{"compound": "SiC2 (silicon dicarbide)", "space_group": "P4_2/mmc, no. 131", "method": "isotropic Eliashberg theory in r2SCAN", "isotropic Eliashberg T_c (r2SCAN) [K]": 0.0}
{"compound": "BeGeP2", "space_group": "P-4m2, no. 115", "method": "DFT (r2SCAN)", "lattice thermal conductivity along the a axis at 300 K from the Boltzmann transport equation with r2SCAN [W/(m K)]": 96.76, "component of the lattice thermal conductivity tensor along b at 300 K (DFT-r2SCAN, BTE) [W/(m K)]": 96.76, "c-axis phonon thermal conductivity κ_ph at T = 300 K (Boltzmann transport equation, r²SCAN meta-GGA) [W/(m K)]": 59.07, "cutoff MFP giving half of the total lattice thermal conductivity at 300 K by the BTE with the r2SCAN meta-GGA [nm]": 250.9, "lattice contribution to the thermal conductivity at 300 K (directional average, single isotope per element, r2SCAN + BTE) [W/(m K)]": 112.92, "τ_4ph⁻¹/τ_tot⁻¹ for heat-carrying modes (r2SCAN-BTE, T = 300 K) [%]": 5.7}
{"compound": "InCuSeS", "space_group": "Pmm2, no. 25", "method": "DFT (r2SCAN)", "heat of formation [eV atom⁻¹]": -0.59}
{"compound": "Nb2ScCN2", "space_group": "P-3m1, no. 164", "system": "spin-orbit: if heavy", "method": "isotropic Eliashberg theory in r2SCAN", "isotropic Migdal–Eliashberg critical temperature [K]": 10.9}